formula  space group  system  method  result  measured
trigonal Al3 In1 P2 Sb2  P3m1  -  GW (G0W0@r²SCAN)  theoretical max. energy gap near EF 1.140 eV; theoretical HOMO-LUMO gap 1.140 eV  -
monoclinic Al2 As4 In3 Sb1  C2  Mg_Al (next to 4 As), substitution level 1/6  SCAN+rVV10  theoretical max. energy gap near EF 0.372 eV; theoretical HOMO-LUMO gap 0.000 eV  -
tetragonal Ag2 Ga1 S4 Sc1  I-4  -  r2SCAN  theoretical max. energy gap near EF 2.102 eV; theoretical HOMO-LUMO gap 2.102 eV  -
2H delafossite silver aluminum oxide  -  -  SCAN0  theoretical max. energy gap near EF 3.998 eV; theoretical HOMO-LUMO gap 3.998 eV  AgAlO2 (orthorhombic β, Pna21): band gap = 2.95 eV
alpha-triphosphorus pentanitride  C2/c  O_N (site 2 of 3), substitution level 1/20  r²SCAN0  theoretical max. energy gap near EF 3.683 eV; theoretical HOMO-LUMO gap 3.683 eV; total spin moment per cell 1 Bohr magnetons; max. atomic spin moment ms 0.172 Bohr magnetons  P3N5 (amorphous): optical gap = 5.1 eV (film, approximate value)
trigonal Al1 Ga4 N6 Sc1  P3m1  neutral V_N (site 4 of 6), 36 atoms per supercell  LDA  theoretical max. energy gap near EF 1.266 eV; theoretical HOMO-LUMO gap 0.079 eV  -
tetragonal Cu6 Ta1 Te8 V1  P-4m2  -  PBEsol0  theoretical max. energy gap near EF 2.065 eV; theoretical HOMO-LUMO gap 2.065 eV  -
rhombohedral Hf1 Mg1 O6 Y2  R3  -  HSE06  theoretical max. energy gap near EF 6.437 eV; theoretical HOMO-LUMO gap 6.437 eV  -